Computed values

| Formula | Case | Method | Remark | Theoretical smallest direct gap [eV] |
|---|---|---|---|---|
| ordered AlSe$_{0.5}$S$_{0.5}$ | sheet | DFT (LDA) | - | 2.623 |
| MoSTe | sheet, 2L, θ = 180°, S atop Mo | HSEsol | - | 0.844 |
| ordered In$_{0.5}$Ga$_{0.5}$Se | sheet, 2L, θ = 180°, Se atop In | PBE+D3(BJ) | - | 1.161 |
| BiSbSe$_2$Te | sheet | rVV10 | - | 1.078 |
| Bi$_2$Te$_3$ | sheet, bilayer, 180° twist, Te above subsurface Te | PBE+D3(BJ) | - | 0.672 |
| SnS$_2$ | sheet, bilayer, parallel stacking, S over S | HSE06+D3(BJ) | - | 2.620 |
| GaS | sheet, two layers, turned 180°, S over S | LDA+SOC | - | 2.214 |
| BSb | sheet | SCAN | - | 0.464 |
| SnBiSbTe$_4$ | sheet | HSEsol | doubtful: the step to a band edge, which was taken from another method's bands, may not hold here | 1.059 |
| PtSe$_2$ | sheet, bilayer, 180° twist, Se above subsurface Se | hybrid DFT (HSE06) | - | 1.596 |
| ordered InSe$_{0.5}$S$_{0.5}$ | sheet | DFT (LDA) | - | 1.693 |
| SnSe2 | sheet | HSE06@PBE | - | 1.755 |
| ordered AlTe$_{0.5}$Se$_{0.5}$ | sheet, two monolayers stacked with a 180° twist, selenium over hollow sites | HSE06@PBE | - | 2.494 |
| Bi$_2$SeTe$_2$ | sheet, bilayer, parallel stacking, Te over Te | HSE06@PBE | - | 0.989 |
| InGaTe2 | sheet, two layers, turned 180°, Te over Te | HSE06@PBE | - | 1.754 |
| WSe$_2$ | sheet, parallel-stacked bilayer, Se on top of W | r2SCAN+rVV10 | - | 1.677 |
| Sc2SeTe2 | sheet, two layers, parallel, Te over Sc | HSE03 | - | 1.756 |
| InS | sheet, 180°-twisted bilayer, S-on-S stacking | HSE06@PBE | - | 2.378 |
| Bi$_2$Se$_3$ | sheet, parallel-stacked bilayer, Se on top of Bi | hybrid DFT (HSE06) | - | 1.095 |
| MoSeTe | sheet, two monolayers stacked with a 180° twist, tellurium over hollow sites | hybrid DFT (HSE06) | - | 1.219 |
| ordered In$_{0.5}$Ga$_{0.5}$S | sheet | HSE06+D3(BJ) | - | 2.956 |
| ZrSeTe | sheet, 2L, θ = 180°, Te atop Zr | DFT (LDA) | doubtful: the gap is so narrow that the bands may be crossed or inverted | 0.434 |
| GeBi$_2$SeTe$_3$ | sheet | HSE03 | - | 1.165 |
| PbBr2 | sheet, two layers, turned 180°, Br over Pb | DFT (r2SCAN) | - | 3.201 |